Simulation summary

At the r²SCAN+rVV10 level, GaSn2Bi (space group R3m) (remark: with spin-orbit coupling) shows an E_compound − E_competing phases of 32 meV/atom.